First-principles data

4H-SiC, silicon-on-carbon antisite complexed with an arsenic-on-silicon substitution, 4H polytype, charge 0, spin 1/2, on the hexagonal site of C and the quasi-cubic site of Si, about Cs symmetry, nucleus: C with 4 Si at 1.88 to 1.89 Å, 5.25 Å from the atom with the most spin
functional: HSE06
remark: this charge is never the stable one
A_iso(¹³C): 10.7 MHz
axial component b of the carbon-13 hyperfine tensor (A∥ = a + 2b): 0.18 MHz
net spin within the atom's Voronoi cell: 0.002 electrons
PAW-sphere s spin population of the atom: 0.001 electrons

cubic diamond (C), substitutional mercury, charge -1, spin 1/2, about C3v symmetry, nucleus: C with 4 C at 1.52 to 1.55 Å, 5.39 Å from the atom with the most spin, mean of 3 alike
functional: HSE06
A_iso(¹³C): 12.9 MHz
axial component b of the carbon-13 hyperfine tensor (A∥ = a + 2b): 1.49 MHz
net spin within the atom's Voronoi cell: 0.011 electrons
PAW-sphere s spin population of the atom: 0.002 electrons
p-orbital spin population in the atom's PAW sphere: 0.007 electrons